Computed values

Formula	Case	Method	Remark	Result
hexagonal SiC (4H, P6₃mc) containing 3.8×10²⁰ N atoms/cm³ in place of 0.781% of the C atoms	neutral dopant in a periodic supercell, hexagonal site with 4 Si neighbors, undoped r2SCAN lattice parameters, 3m site symmetry, without SOC	TASK on r2SCAN geometries	not checked against measurements; another form is close in energy, and other methods may prefer it	E_F − E_C (rigid-band approximation, undoped host at the same electron concentration) 0.245 eV; rigid-band density of states at the Fermi level of the undoped host at the same electron concentration 3e+21 per eV per cm³
bulk GaAs (F-43m) in which 1.56% of the gallium sites are occupied by tin (impurity density 3.4×10²⁰ cm⁻³)	without spin-orbit coupling, periodic arrangement of neutral dopant atoms, undoped bulk r2SCAN cell dimensions	LAK on r2SCAN geometries	not checked against measurements; the Fermi level is uncertain; the sampled k-points may miss some valleys	penetration of the Fermi level into the conduction band 0.493 eV
R3m-phase InGaZnO4 doped on the Ga site at Hf/(Hf + Ga) = 25 at.% (3.1×10²¹ Hf atoms/cm³)	crystalline, Ga and Zn in distinct layers, ordered neutral dopants, lattice constants fixed at pristine r2SCAN values, SOC neglected	TASK on r2SCAN geometries	not checked against measurements; the Fermi level is uncertain	penetration of the Fermi level into the conduction band 1.860 eV
Ia-3 phase of In2O3 with chlorine incorporated at 2.08% of its oxygen sites (9.5×10²⁰ dopants per cm³)	without spin-orbit coupling, periodic arrangement of neutral dopant atoms, undoped bulk r2SCAN cell dimensions	LAK on r2SCAN geometries	not checked against measurements	penetration of the Fermi level into the conduction band 1.159 eV
Sb-doped 4H-SiC (P6₃mc, 1.3×10²¹ cm⁻³, 2.78% of Si sites substituted)	neutral dopant in a periodic supercell, quasi-cubic site with 4 C neighbors, undoped r2SCAN lattice parameters, 3m site symmetry, without SOC	TASK on r2SCAN geometries	not checked against measurements; another form is close in energy, and other methods may prefer it	Fermi level position above the CBM (pristine host, same electron density, compensating jellium) 0.433 eV
bismuth-doped Si3Ge (P-4m2) with [Bi_Ge] = 1.5×10²¹ cm⁻³ (12.5% of that sublattice)	ordered alloy, neutral dopants in a periodic supercell, undoped r2SCAN lattice parameters, without SOC	LAK on r2SCAN geometries	not checked against measurements; the Fermi level is uncertain; the sampled k-points may miss some valleys	penetration of the Fermi level into the conduction band 0.698 eV
P42/mnm SnO2 with [F_O] = 1.1×10²¹ cm⁻³ (2.08% of O sites)	without spin-orbit coupling, periodic arrangement of neutral dopant atoms, undoped bulk r2SCAN cell dimensions	HSE06 on r2SCAN geometries	not checked against measurements	penetration of the Fermi level into the conduction band 1.332 eV
Sb-doped 4H-SiC (P6₃mc, 1.3×10²¹ cm⁻³, 2.78% of C sites substituted)	neutral dopant in a periodic supercell, hexagonal site with 4 Si neighbors, undoped r2SCAN lattice parameters, 3m site symmetry, without SOC	LAK on r2SCAN geometries	not checked against measurements; another form is close in energy, and other methods may prefer it	penetration of the Fermi level into the conduction band 0.259 eV
InGaZnO4:Si (R3m) at a doping concentration of 7.7×10²⁰ cm⁻³ (6.25% of Zn replaced)	gallium and zinc occupying different crystal layers, neutral dopant superlattice, r2SCAN cell parameters of the undoped host, site symmetry m (C_s), SOC excluded	TASK on r2SCAN geometries	not checked against measurements	E_F − E_C (rigid-band approximation, undoped host at the same electron concentration) 1.326 eV; rigid-band density of states at the Fermi level of the undoped host at the same electron concentration 2.2e+21 per eV per cm³
bulk GaAs (F-43m) in which 3.7% of the arsenic sites are occupied by tellurium (impurity density 8.1×10²⁰ cm⁻³)	without spin-orbit coupling, periodic arrangement of neutral dopant atoms, undoped bulk r2SCAN cell dimensions	r2SCAN	not checked against measurements; the sampled k-points may miss some valleys	penetration of the Fermi level into the conduction band 0.746 eV
In2O3 (Ia-3) doped on In sites at an atomic ratio Zr/(Zr + In) = 6.25% (1.9×10²¹ cm⁻³)	uncharged dopants in a regular array, each next to 6 oxygen atoms, r2SCAN lattice as before doping, point symmetry 2 at the dopant, SOC ignored	TASK on r2SCAN geometries	not checked against measurements; another form is close in energy, and other methods may prefer it	penetration of the Fermi level into the conduction band 1.482 eV
β-Ga2O3 (C2/m) with 5.56% F occupancy of the O sublattice (N_F = 3.2×10²¹ cm⁻³)	neutral dopant in a periodic supercell, site coordinated by 3 Ga (1 tetrahedral), undoped r2SCAN lattice parameters, C_s site symmetry, without SOC	HSE06 on r2SCAN geometries	not checked against measurements; another form is close in energy, and other methods may prefer it	Fermi level position above the CBM (pristine host, same electron density, compensating jellium) 2.039 eV
F-43m SiGe with [P_Ge] = 1.5×10²¹ cm⁻³ (6.25% of Ge sites)	ordered alloy, neutral dopants in a periodic supercell, undoped r2SCAN lattice parameters, without SOC	LAK on r2SCAN geometries	not checked against measurements; the sampled k-points may miss some valleys	Fermi level position above the CBM (pristine host, same electron density, compensating jellium) 0.348 eV
bulk GaN (P63mc) in which sulfur occupies 2.78% of the nitrogen positions (impurity density 1.2×10²¹ cm⁻³)	without spin-orbit coupling, periodic arrangement of neutral dopant atoms, undoped bulk r2SCAN cell dimensions	r2SCAN	not checked against measurements	E_F − E_C (rigid-band approximation, undoped host at the same electron concentration) 1.338 eV; rigid-band density of states at the Fermi level of the undoped host at the same electron concentration 2e+21 per eV per cm³
InGaZnO4:Sn (R3m) at a doping concentration of 7.7×10²⁰ cm⁻³ (6.25% of In replaced)	crystalline, Ga and Zn in distinct layers, ordered neutral dopants, lattice constants fixed at pristine r2SCAN values, SOC neglected	LAK on r2SCAN geometries	not checked against measurements	penetration of the Fermi level into the conduction band 0.963 eV
4H-SiC (P63mc) with Sb on 2.08% of the Si sites (1.0×10²¹ cm⁻³)	periodic array of neutral dopants, site beside 4 C (hexagonal), at the undoped r2SCAN lattice, site symmetry 3m, no spin-orbit coupling	TASK on r2SCAN geometries	not checked against measurements; another form is close in energy, and other methods may prefer it	E_F − E_C (rigid-band approximation, undoped host at the same electron concentration) 0.380 eV; rigid-band density of states at the Fermi level of the undoped host at the same electron concentration 6.1e+21 per eV per cm³
Te-doped 3C-SiC (F-43m, 4.5×10²⁰ cm⁻³, 0.926% of Si sites substituted)	without spin-orbit coupling, periodic arrangement of neutral dopant atoms, undoped bulk r2SCAN cell dimensions	TASK on r2SCAN geometries	not checked against measurements	Fermi level position above the CBM (pristine host, same electron density, compensating jellium) 0.502 eV
diamond-structure Si (Fd-3m) in which As replaces 0.781% of the atoms (N_As = 3.9×10²⁰ cm⁻³)	without spin-orbit coupling, periodic arrangement of neutral dopant atoms, undoped bulk r2SCAN cell dimensions	LAK on r2SCAN geometries	not checked against measurements	penetration of the Fermi level into the conduction band 0.151 eV
3C-SiC:P (F-43m, [P] = 3.0×10²¹ cm⁻³, 6.25% of C sites)	without spin-orbit coupling, periodic arrangement of neutral dopant atoms, undoped bulk r2SCAN cell dimensions	HSE06 on r2SCAN geometries	not checked against measurements	Fermi level position above the CBM (pristine host, same electron density, compensating jellium) 1.017 eV
F-43m GaAs with [Si_Ga] = 1.4×10²¹ cm⁻³ (6.25% of Ga sites)	without spin-orbit coupling, periodic arrangement of neutral dopant atoms, undoped bulk r2SCAN cell dimensions	LAK on r2SCAN geometries	not checked against measurements	E_F − E_C (rigid-band approximation, undoped host at the same electron concentration) 0.701 eV; rigid-band density of states at the Fermi level of the undoped host at the same electron concentration 8.1e+21 per eV per cm³
Ge (Fd-3m) with Sb on 0.781% of the Ge sites (3.4×10²⁰ cm⁻³)	periodic array of neutral dopants, at the undoped r2SCAN lattice, no spin-orbit coupling, conduction band edge taken at L	r2SCAN	not checked against measurements; the sampled k-points may miss some valleys	penetration of the Fermi level into the conduction band 0.290 eV
monoclinic β-Ga2O3 (C2/m) with 2.5% of the Ga atoms replaced by Nb (9.5×10²⁰ cm⁻³)	dopants: neutral and periodic, site neighbors: 6 O, lattice: undoped r2SCAN, site symmetry: m, SOC: off	LAK on r2SCAN geometries	not checked against measurements; dopant states pin the Fermi level, so the carrier count is an estimate	E_F − E_C (rigid-band approximation, undoped host at the same electron concentration) 0.681 eV; rigid-band density of states at the Fermi level of the undoped host at the same electron concentration 1.2e+21 per eV per cm³
InGaZnO4 (R3m) with Si on 11.1% of the In sites (1.4×10²¹ cm⁻³)	crystal with Ga and Zn in separate layers, periodic array of neutral dopants, at the undoped r2SCAN lattice, no spin-orbit coupling	LAK on r2SCAN geometries	not checked against measurements	E_F − E_C (rigid-band approximation, undoped host at the same electron concentration) 1.309 eV; rigid-band density of states at the Fermi level of the undoped host at the same electron concentration 2.1e+21 per eV per cm³
Bi-doped Si3Ge (P-4m2, 2.08% of Ge sites substituted, 2.5×10²⁰ cm⁻³)	ordered alloy, neutral dopants in a periodic supercell, undoped r2SCAN lattice parameters, without SOC	TASK on r2SCAN geometries	not checked against measurements; the sampled k-points may miss some valleys	penetration of the Fermi level into the conduction band 0.302 eV